DFT results

DFT (PBEsol) run on tetragonal CaAg₅Si [No. 123] finished: computed E_gap = 0.0 eV
DFT (PBEsol) run on tetragonal V₂In [No. 139], (001)-plane biaxial strain: -2% finished: D(E) averaged from about 0.2 eV below to about 0.2 eV above E_F = 0.671 states/eV per atom, mean Fermi velocity ⟨v_F⟩ = 3.641 10⁵ m/s, strain energy = 11.50 meV/atom, average in-plane normal stress (+ tensile, − compressive) = -6.064 GPa
PET-OMat-S (machine-learned potential) run on half-Heusler ZrRuTe, uniaxial strain ε = +2.4% along [111] finished: wavenumber of the lowest-lying optical phonon at the Brillouin zone centre (negative if imaginary) = 163.5 cm-1
vdW-DF-cx run on cubic InHgF₃ [No. 221] (remark: doubtful) finished: m_h* (harmonic average over directions) = 0.831 m_e
DFT (LDA) run on rhombohedral HgGeSb₂ [No. 166] finished: E_f = 0.1 eV atom⁻¹
r²SCAN+rVV10 run on monoclinic Ba₄FeCuO₆ [No. 12] finished: E_f = -2.4 eV atom⁻¹
DFT (PBEsol) run on monoclinic BiGaO₃ [No. 8], at 9 GPa (remark: doubtful: two programs disagree under PBEsol) finished: ε(0) = 143
PET-OMat-S (machine-learned potential) run on hexagonal Ti₂PtNiAl₂ [No. 187] (remark: without LO-TO splitting) finished: highest optical phonon frequency at Γ = 350 cm-1
DFT (LDA) run on monoclinic AuPO₄ (gold(III) phosphate) [No. 15] finished: computed E_gap = 2.0 eV
HISS run on ScAuCu [P4/mmm] finished: mean atomic volume = 17 Å³ per atom
TASK run on 1T-SnSe2 [P-3m1], +1.5% biaxial strain in the (0001) plane finished: computed E_g^dir = 1.754 eV [experimental value: unstrained SnSe2 (CdI2 type, P-3m1): smallest direct gap = 1.62 eV (single crystal, 300 K, forbidden direct transitions, optical absorption edge)]
r²SCAN-L run on monoclinic In₂Al₂N₃Sb [No. 6], (100)-plane biaxial strain: +3% finished: D(E) averaged from about 0.2 eV below to about 0.2 eV above E_F = 0.121 states/eV per atom, strain energy = 17.54 meV/atom, average in-plane normal stress (+ tensile, − compressive) = 5.480 GPa
r²SCAN-L run on tetragonal BaAg₃Ga [No. 107] finished: E_f = -0.2 eV atom⁻¹
PET-OMAD-S (machine-learned potential) run on tetragonal Ti₂HfCN₂ [No. 139] finished: E_f = -1.6 eV atom⁻¹
SG4 run on hexagonal InGaSSe [No. 186] finished: m_h* (harmonic average over directions) = 0.373 m_e
PET-OMAD-S (machine-learned potential) run on orthorhombic AlB₂N₃ [No. 44] finished: B_0 = 287 GPa